We ran DD-PBE0 on HSE06 geometries on Br on the O site in baddeleyite-type HfO2 (charge 0, spin 1/2, on the O site with 3 Hf at a mean 2.08 Å, about C1 symmetry, nucleus: Hf with 7 O at 2.04 to 2.28 Å, 3.05 Å from the atom with the most spin) (remark: hardly checked against measurements for such a metal; the orbital term is left out, and may be large; the isotropic part lacks core polarization) and found that its Hf-177 isotropic HFCC is -19.6 MHz and its ¹⁷⁷Hf anisotropic hyperfine parameter b (A∥ = a + 2b) is 6.36 MHz.